Calculated properties

crystal	space group	functional	ΔH_f [eV per atom]
TiTe	P4/nmm	r²SCAN	-0.77